Simulation summary

When BaB2PbO6 (R-3) (under biaxial strain of +1% in the (10-10) plane) is calculated with MACE-MPA-0 (machine-learned potential), the energy relative to the unstrained cell is 1.102 meV/atom and the mean in-plane stress, positive in tension is 1.228 GPa.

We ran LDA on TiMnRhGe (F-43m) (under biaxial strain of -0.8% in the (001) plane) and found that its energy relative to the unstrained cell is 2.198 meV/atom and its mean in-plane stress, positive in tension is -3.511 GPa.

When Mg2HfTiO6 (R3) (+0.75% uniaxial strain along [0001]) is calculated with r2SCAN, the energy relative to the unstrained cell is 0.456 meV/atom and the uniaxial stress, positive in tension is 1.817 GPa.

When cubic cadmium telluride (-0.5% strain applied along the [111] axis) is calculated with r2SCAN, the energy relative to the unstrained cell is 0.183 meV/atom and the uniaxial stress, positive in tension is -0.253 GPa.

We ran PET-OMat-S (machine-learned potential) on Ti2BN (Cmcm) (+2.25% shear strain between [100] and [010]) and found that its energy relative to the unstrained cell is 2.151 meV/atom and its shear stress is 3.096 GPa.

When 1T-tin diselenide (P-3m1) (+1.5% strain applied along the [11-20] axis) is calculated with rVV10, the energy relative to the unstrained cell is 1.373 meV/atom and the uniaxial stress, positive in tension is 1.065 GPa.

When HPbSeCl (C2/m) ((001) in-plane biaxial strain of +3%, no out-of-plane cell relaxation) is calculated with r2SCAN+rVV10, the energy relative to the unstrained cell is 5.278 meV/atom and the mean in-plane stress, positive in tension is 1.052 GPa.

When Y2PdAg (P4/mmm) (-2% biaxial strain in the (110) plane) is calculated with HSE06, the energy relative to the unstrained cell is 8.200 meV/atom and the mean in-plane stress, positive in tension is -2.775 GPa.

We ran PET-OMAD-S+D3(BJ) (machine-learned potential) on CdI2-type hafnium diselenide (-1.6% strain applied along the [11-20] axis) and found that its energy relative to the unstrained cell is 1.818 meV/atom and its uniaxial stress, positive in tension is -1.628 GPa.

When Ti2Pt2GeSi (R3m) (uniaxial ε_[0001] = -2.25%, ε_⊥ = 0) is calculated with r2SCAN, the energy relative to the unstrained cell is 8.692 meV/atom and the uniaxial stress, positive in tension is -7.168 GPa.

When wurtzite-kesterite copper zinc silicon sulfide (under biaxial strain of -1.5% in the (001) plane) is calculated with PET-MAD-S 1.6+D3(BJ) (machine-learned potential), the energy relative to the unstrained cell is 3.586 meV/atom and the mean in-plane stress, positive in tension is -2.194 GPa.

We ran LDA on TeSe2 (C2) (under biaxial strain of -2.25% in the (010) plane) (remark: doubtful: it relaxed to a cell whose proportions differ from the given one's by over 8%) and found that its energy relative to the unstrained cell is 8.583 meV/atom and its mean in-plane stress, positive in tension is -2.393 GPa.

When La2GaAl2Ge (P-6m2) (under biaxial strain of +1% in the (0001) plane) is calculated with SevenNet-0 (machine-learned potential), the energy relative to the unstrained cell is 1.648 meV/atom and the mean in-plane stress, positive in tension is 1.059 GPa.

We ran optB88-vdW on SrHfO3 (strontium hafnate) (Cmcm) (under biaxial strain of +3% in the (001) plane) and found that its energy relative to the unstrained cell is 21.30 meV/atom and its mean in-plane stress, positive in tension is 7.925 GPa.

When CsRbTl2Hg2S4 (P2) (under biaxial strain of +1% in the (001) plane) is calculated with PET-OMat-S (machine-learned potential), the energy relative to the unstrained cell is 0.270 meV/atom and the mean in-plane stress, positive in tension is 0.104 GPa.

When B2NP (P-4m2) (under biaxial strain of -1.5% in the (110) plane) is calculated with r2SCAN, the energy relative to the unstrained cell is 7.367 meV/atom and the mean in-plane stress, positive in tension is -9.011 GPa.